[r²SCAN] ScOs2 (P63/mmc): magnetization M = 0.00 μB/atom
[HSE] beta-Li3TaO4 (C2/c): magnetization M = 0.00 μB/atom
[r2SCAN+U+rVV10] VReOF5·4H2O (P2_1): magnetization M = 0.00 μB/atom
[r2SCAN+U] Sr3ZnV12O32 (Cm) (remark: the magnetic order is undecided): magnetization M = 0.08 μB/atom
[r²SCAN] TaZr3N2 (Cmcm): magnetization M = 0.00 μB/atom
[r²SCAN] Mn3W2Si (P6_3/mmc): magnetization M = 0.00 μB/atom
[r2SCAN+rVV10] alpha-NaFeO2-type HfSrN2: magnetization M = 0.00 μB/atom
[r²SCAN] ZnCuNi3La (P2/m): magnetization M = 0.00 μB/atom
[r2SCAN+U] IrNiMg2O6 (R3): magnetization M = 0.10 μB/atom
[r²SCAN] Cu5Bi2B4O14 (P-1): magnetization M = 0.04 μB/atom
[r²SCAN] Al9Co4Mn5 (C2/m): magnetization M = 0.71 μB/atom
[HSE] GaBi2O5 (Cc): magnetization M = 0.00 μB/atom
[r2SCAN+rVV10] La2TeI2 (P-3m1): magnetization M = 0.00 μB/atom
[r²SCAN] Mg3In2Se6 (R3): magnetization M = 0.00 μB/atom
[GGA-PBEsol] IrHfGe (Pnma): magnetization M = 0.00 μB/atom
[r²SCAN] CdRh3Hf2 (P4/mmm): magnetization M = 0.00 μB/atom
[r²SCAN] InCu2BSe4 (I-4): magnetization M = 0.00 μB/atom
[r²SCAN] Sc4N3 (R-3m): magnetization M = 0.00 μB/atom
[r²SCAN] Al17O21N3 (P1): magnetization M = 0.00 μB/atom
[r²SCAN] LaMgAg4 (Cmmm): magnetization M = 0.00 μB/atom
[r2SCANh] Nb16SnBa7O48 (Fmm2): magnetization M = 0.00 μB/atom
[r2SCAN+rVV10] IrAgS2 (R-3m): magnetization M = 0.00 μB/atom
[r²SCAN] V3Tm2Ge4 (Pnma) (remark: 4f moments left out): magnetization M = 0.11 μB/atom
[HSE] In2Zn2O5 (R3m): magnetization M = 0.00 μB/atom